DFT results

NH₂/NH-terminated β-Si₃N₄(0001) (6.0 NH₂/nm², 6.0 NH/nm²), etch step (*N)2(*NH)Si(SH) + HF(g) → (*N)2(*NH)SiF + H2S(g) (HF replacing SH), 1.50 nm² supercell / HSE06-D3(BJ)//r²SCAN+rVV10 with a ωB97M-V cluster correction (remark: r2SCAN+rVV10 missed its lab check on barriers) / ΔE‡ relative to the adsorbed reactants: 1.87 eV / barrier height relative to the separated reactants: 1.47 eV / backward barrier from the surface-bound products: 2.62 eV
non-crystalline SiO₂ with free OH at an areal density of 1.4 nm⁻², etch step (*O)3SiF + HF(g) → (*O)2SiF2 + *OH (HF breaking the Si-O back bond), 1.45 nm² slab cell, reaction at the Si with starting bonds of 1.58 Å to F and 1.62, 1.64 and 1.66 Å to O, of which the 1.66 Å one is cleaved / HSE06-D3(BJ)//r²SCAN+rVV10 with a ωB97M-V cluster correction (remark: r2SCAN+rVV10 missed its lab check on barriers; one patch of a glass that a learned potential made; one site of one small amorphous model; the surface is metastable, as it has a lower form) / ΔE‡ relative to the adsorbed reactants: 0.88 eV / barrier height relative to the separated reactants: 0.48 eV / reverse barrier: 2.35 eV
Si0.5Ge0.5(100)-(2×1), with one Cl on each dimer atom, reaction Si2H6 → SiH2(SiH3)* + H* (opening one of the surface's Si-Ge bonds), 1.22 nm² cell / ωB97M-V//r²SCAN+rVV10 (remark: r2SCAN+rVV10 missed its lab check on barriers; a lower path may exist; a lower, reacted state exists; one random arrangement of the alloy) / transition-state energy relative to the adsorbed state: 1.93 eV
clean Ru(0001), reaction CF3C2H4SH → C3H4F3S* + H* (by C-H scission), 1.01 nm² surface unit cell / r²SCAN+rVV10 (remark: this method missed its lab check on barriers) / transition-state energy relative to the adsorbed state: 0.57 eV / TS energy relative to separated reactants: -1.37 eV